crystal	symmetry	system	functional	remark	result
5-layer stack of InSe in AbbA CaaC BccB CaaC AbbA stacking	-	site order: bottom to top, uppercase = anion	rev-vdW-DF2	not checked against measurements; sensitive to the choice of valence shells	interlayer binding energy per van der Waals gap 15.86 meV/Å²
Pt(MeCp)Me3 adsorbed on amorphous HfO2 with 6.7 F per nm²	-	molecular adsorption, coverage 0.84 nm⁻²	RPBE-D3//r2SCAN+rVV10	not checked against measurements; one small patch, and a learned potential made the glass; the surface is metastable, as it has a lower form	adsorption energy (negative if bound) -1.04 eV
Ni3Si	Pm-3m	Zr on Ni's site	r2SCAN	not checked against measurements	solution energy of Zr relative to bulk Zr and bulk Ni 1.10 eV
amorphous In-Ga-Zn oxide (In:Ga:Zn = 10:1:1)	-	O atom (neighbours In at 2.06 Å (which has 5 O), In at 2.10 Å (5 O), In at 2.17 Å (5 O); 2.54 Å from the defect) at an O vacancy (charge 0; the missing O was bonded to 3 In and 1 Ga; nearest metals Ga at 1.5 Å, In at 2.2 Å, In at 2.2 Å, In at 2.8 Å and In at 3.6 Å)	r2SCAN	such values missed their lab check; a learned potential made the glass; the structure isn't a minimum in HSE06; includes a lasting rearrangement of the glass	electric quadrupole coupling constant C_Q of the O-17 nucleus 5.83 MHz; electric field gradient asymmetry parameter 0.70
a-Si:H with 10 at.% H (H$_{12}$Si$_{108}$ model)	-	reaction Si-H + NH3 → Si-NH2 + H2 of one molecule with one Si-H bond, cleaving one typical 1.5 Å bond, attacked Si center with r_Si–H = 1.50 Å and r_Si–Si = 2.35/2.36/2.36 Å, leaving H coordinated by 1 Si	PBE0-D3(BJ) on r2SCAN+rVV10 geometries	a learned potential made the glass; the highest of 2 saddles	theoretical supercell bandgap at the Γ point in the transition state 2.42 eV
TiBr4 adsorbed on Al-terminated γ-TiAl(110) precovered with 17.5 Al per nm²	-	1.37 nm² surface supercell	r2SCAN+rVV10//rev-vdW-DF2	the same calculation in rev-vdW-DF2 missed its lab check on clean surfaces; the energy of spin polarization is rev-vdW-DF2's; the slab's lower magnetic state isn't used	adsorption energy E$_{ads}$ (negative = bound) -1.93 eV; adsorption energy relative to that on the clean surface (positive = destabilized) 0.62 eV
transition state of the gas-phase protolysis Rh(MeCp)(chd) + HBr → Rh(chd)Br + MeCpH	-	singlet path; MeCpH: 1-methylcyclopentadiene, chd: 1,3-cyclohexadiene	ωB97X-D3(BJ)	-	d(Rh–C) of the breaking bond 2.22 Å; Mayer bond index of the breaking Rh···C bond 1.62; d(H–Br) of the breaking bond 2.00 Å; Mayer bond index of the breaking H···Br bond 0.36; r(Rh–Br) for the bond being formed 3.70 Å; MBO of the forming Rh–Br bond 0.07
carborundum (SiC)	P6$_{3}$mc	(0001) surface plane, wurtzite, 20.2 Å thick slab, relaxed (1×1), cut between atomic planes separated by 1.90 Å, Si-terminated on one face and C-terminated on the other, outermost C of the C-terminated face	r2SCAN	may depend on the slab's thickness	out-of-plane displacement Δz from the bulk site (positive outward) -0.16 Å; displacement parallel to the surface from the ideal bulk site 0.00 Å; QTAIM atomic charge -2.22 e; closest C-Si contact 1.826 Å; magnetic moment on the atom 0.43 μB
amorphous Ga-Zn oxide (Ga:Zn = 2:1)	-	O atom (bonded to 1 Ga and 2 Zn; 3.47 Å from the defect) at interstitial H (charge -1; as H on metal; nearest metals Ga at 1.6 Å, Ga at 3.3 Å, Ga at 3.4 Å, Ga at 3.5 Å and Ga at 3.5 Å)	LAK on r2SCAN geometries	such values missed their lab check; a learned potential made the glass; usually not the lowest form at this charge	electric quadrupole coupling constant C_Q of the O-17 nucleus 4.91 MHz
zircon-type hafnium(IV) silicate	-	H–F complex (H$_{\mathrm{i}}$–F$_{\mathrm{O}}$), charge -1, spin 1/2, about C1 symmetry, nucleus: Si with 4 O at 1.62 to 1.63 Å, 2.98 Å from the atom with the most spin	PBEsol on HSE06 geometries	this charge is never the stable one	N↑ − N↓ in the atom's Voronoi cell 0.004 electrons
α-cristobalite SiO2(101) with 4.9 single silanols per nm²	-	reaction Sn-O-H* + Ti(OMe)4 → Sn-O-Ti(OMe)3* + MeOH (next cycle's ligand exchange; following O-H* + SnCl4 → O-SnCl3* + HCl and then O-SnCl3* + H2O → O-SnCl2(OH)* + HCl and then O-SnCl2(OH)* + H2O → O-SnCl(OH)2* + HCl and then O-SnCl(OH)2* + H2O → O-Sn(OH)3* + HCl; the grafted Sn is bonded to one O and one OH of the surface), 1.63 nm² cell	r2SCAN+rVV10	not checked against measurements; other bonds change too; the starting surface has a lower form	overall reaction energy ΔE (isolated reactants → isolated products) -0.47 eV; net energy change for adsorption plus surface reaction, starting from separated reactants and excluding product desorption -1.59 eV; desorption energy of the gaseous byproduct 1.12 eV
regular Al–O bond near the a-Al$_{2}$O$_{3}$/SnO(001) interface	-	0.4 Å into the amorphous Al2O3 from interface 1, total charge 0, reaction: Al-O + HF → Al-F + H-O	r2SCAN+rVV10	one path at one site in one model; the bonds that change differ from those named; an end point may not be fully relaxed; may include a change elsewhere in the stack; more than one step, with one saddle converged; HSE06 and r2SCAN have different tops; not checked against measurements	energy at the top of the minimum-energy path relative to the unreacted neutral site and isolated HF 0.43 eV
Ge(111), with one Cl on each top Ge atom, after adsorbing 1.6 O per nm²	-	1.25 nm² cell	HSE06//r2SCAN+rVV10	a rebuilt layer, which a real surface needn't reach; r2SCAN+rVV10 missed its lab check on level shifts	vacuum level shift relative to the unmodified surface, referenced to the electrostatic potential deep in the slab 0.11 eV
amorphous oxide with a metal composition of In:Ga:Zn = 1:4:1	-	Zn atom (bonded to 5 O; to 4 O without the defect; 2.69 Å from the defect) at interstitial H (charge -1; as a hydroxyl; nearest metals Zn at 2.4 Å, Ga at 2.5 Å, In at 2.6 Å, Zn at 2.7 Å and Zn at 2.7 Å)	r2SCAN	not checked against measurements; a learned potential made the glass; it may ionize in a larger cell; metals trap two of the electrons, and in HSE06 such forms are almost never as stable as charge +1; without the cell's charged background, about 0.2 eV higher per unit of positive charge; with the core hole its sign may differ	Zn 1s binding energy shift in the initial-state approximation, relative to the Zn mean in the pristine film 0.08 eV; ΔE$_{B}$(Zn 1s, initial state) with respect to the same site in the defect-free cell 0.03 eV
W substituting for Si at the Σ9 (221)[1$\bar{1}$0] symmetric tilt grain boundary in fluorite CoSi$_{2}$	-	areal solute density 1/1.27 nm⁻²	PBEsol	not checked against measurements	Δ(2γ_int) per solute atom in the Rice-Wang model, solute at its most stable site on either fracture surface (negative = embrittling) 0.73 eV
CH$_{3}$O on Ru(0001) precovered with C5HF6O2 (hfac) at 1.3 per nm²	-	1.59 nm² cell, hfac: hexafluoroacetylacetonate	rev-vdW-DF2	-	net Bader charge of the adsorbate -0.43 e; work function shift upon adsorption -0.22 eV; harmonic ν$_{max}$ of the adsorbate 3019 cm-1
otherwise H-covered GaN(0001)	-	reaction H2O(g) + C2H5* → OH* + C2H6(g) (exchange with a surface group; the molecule's H atom bonds to the surface group's C atom, and the rest of the molecule stays on the surface) at a surface Ga atom, H on three top atoms in four, a neighbouring Ga bears H, 1.05 nm² cell	HSE06-D3(BJ)//r2SCAN+rVV10	not checked against measurements	adsorption energy before reaction, E(adsorbed) − E(separated) -1.33 eV; reaction energy ΔE, separated reactants → separated products -0.40 eV; E$_{rxn}$ with the gaseous product still adsorbed, relative to the separated reactants -0.92 eV; desorption energy E$_{des}$ (gaseous product) 0.52 eV
the gas-phase oxidative addition Ni(CO)3 + H2S → NiH(SH)(CO)3	-	-	ωB97M-V//ωB97X-D3(BJ)	this method missed its lab check on activation energies	activation enthalpy ΔH‡ at 298 K for the singlet pathway from isolated reactants 96.0 kJ mol⁻¹
elementary step MoO$_{2}$Cl$_{2}$* → MoO$_{2}$Cl* + Cl* on Al-covered Mo(321) with 5.4 preadsorbed Al atoms per nm²	-	1.11 nm² surface supercell	harmonic transition-state theory on rev-vdW-DF2	this method missed its lab check on clean surfaces' barriers; may be too fast, as any rise to the separated fragments isn't counted	log10 of the reactive sticking coefficient at 300 °C 0.0
ordered Hf$_{0.5}$Zr$_{0.5}$O$_{2}$	Pc	Co-for-Hf substitution (Co$_{\mathrm{Hf}}$), polar orthorhombic phase, Hf and Zr in alternate (001) planes, charge 0, spin 5/2, about C1 symmetry, nucleus: Hf with 7 O at 2.01 to 2.35 Å, 3.97 Å from the atom with the most spin	HSE06	a lower, rearranged state exists	N↑ − N↓ in the atom's Voronoi cell -0.009 electrons; N$_{d}$↑ − N$_{d}$↓ in the atom's PAW sphere -0.008 electrons
diffusion of the interstitial N along the coincidence interface of C54 TiSi2(001) with Ti-terminated TiN(111)	-	matched at 7:19 surface cells, rotated by 4.2°, TiN strained by -3.1% and -3.6%, with a the shortest axis and c the longest	PBEsol	the same calculation in r2SCAN missed its lab check; an idealized interface; not relaxed in its magnetic state; the interface was relaxed in a higher electronic state	segregation energy referenced to the identical defect in bulk TiSi$_{2}$ (negative values favor segregation) -2.45 eV
amorphous In-Ga oxide (In:Ga = 1:1)	-	In atom (neighbours O at 2.08, 2.12, 2.16, 2.19 and 2.23 Å; nearest metal In at 3.23 Å; 3.54 Å from the defect) at an O vacancy (charge +2; the missing O was bonded to 3 In and 1 Ga; nearest metals In at 2.0 Å, In at 2.1 Å, Ga at 2.3 Å, In at 2.5 Å and Ga at 3.3 Å)	LAK on r2SCAN geometries	such values missed their lab check, which had only other elements; a learned potential made the glass	C_Q(¹¹⁵In) 121 MHz; electric field gradient asymmetry parameter 0.72
added La atom in a-Na$_{2}$Si$_{2}$O$_{5}$	-	q = +1, E$_{F}$ = E$_{g}$/2 above the VBM, average of the lowest-energy sites of all cells	DD-PBE0 on r2SCAN geometries	not checked against measurements; a learned potential made the glass	E$_{sol}$ vs. isolated La atom -6.86 eV
a Ga vacancy with added 2 H near the interface of Al2O3 on GaN(0001)	-	0.8 Å into the GaN from interface 1, the Ga face, (0001), of GaN against Al2O3	r2SCAN	one site in one model; not checked against measurements	binding energy of 2 H relative to free atoms (positive = bound), in charge state -1 before and after 9.60 eV; energy to remove 2 H atoms to the free-atom limit, Fermi level at the GaN midgap 9.60 eV